Calculated properties

With r²SCAN+U, we obtain for BaF$_7$GaMn (space group C2/c, No. 15) an elastic stiffness constant C$_{44}$ of 25.7 GPa, an elastic stiffness constant C$_{55}$ of 28.0 GPa, an elastic stiffness constant C$_{66}$ of 26.2 GPa, an elastic stiffness constant C$_{15}$ of -6.9 GPa, an elastic stiffness constant C$_{25}$ of -1.2 GPa and an elastic stiffness constant C$_{35}$ of 4.3 GPa.
Calculations on AsGaSr$_2$Te$_5$ (space group Cmc2$_1$, No. 36) with r²SCAN+rVV10 yield a hole effective mass along [100] of 0.25 m0 and a hole effective mass along the c axis of 0.27 m0.
With r2SCAN meta-GGA, we obtain for Ni6CuGa5 (space group Cmmm) a 3d-projected local density of states at the Fermi level per eV per nickel atom of 0.58, a 3d-projected local density of states at the Fermi level per eV per copper atom of 0.12, a 4s-projected local density of states at the Fermi level per eV per gallium atom of 0.049 and a 4p-projected local density of states at the Fermi level per eV per gallium atom of 0.26.
With r²SCAN shifted to the HSE06 gap, we obtain for ThPu2O6 (space group P-3m1) an index of refraction at 589 nm for light polarized perpendicular to the c-axis of 2.38 and a n (E ∥ c, λ = 589 nm) of 2.21.
With r2SCAN meta-GGA, we obtain for BaLaO$_6$Pu (space group P$\bar{3}$1c, No. 163) a density of states effective mass for electrons of 11 m0, a conduction-band effective DOS at 300 K of 8.8e+20 cm⁻³, an energy offset of the next same-spin conduction band of 0.00 eV, an energy distance to the bottom of the conduction band of opposite spin of 0.15 eV, an effective mass (holes) of 4.9 m0 and a DOS effective mass m*$_{DOS}$ (holes) of 6.5 m0.
Calculations on Cl$_6$InRbTl (space group P312, No. 149) with r²SCAN+rVV10 yield an energy above the ground-state hull of 93 meV per atom, a cohesive energy of 2.98 eV per atom, a calculated density of 3.52 g/cm^3 and a formation energy per atom including spin-orbit coupling of -1.438 eV per atom.
With r²SCAN+rVV10, we obtain for the 121Sb Mössbauer spectrum of FSbSe (space group P3m1, No. 156) an isomer shift (IS) at the Sb site relative to InSb of -8.50 mm/s, a Sb Mössbauer quadrupole coupling constant e²qQ of 6.51 mm/s, a principal EFG component V$_{zz}$ at the Sb site of -14.8 ×10²¹ V/m² and a Sb-site field-gradient asymmetry parameter of 0.00.
With r2SCAN meta-GGA, we obtain for Ca$_2$SnZn$_2$ (space group Cmmm, No. 65) a L* of 80, a redness (a*) of 6, a CIELAB b* of 17 and a chroma in the CIE L*a*b* colour space of 18.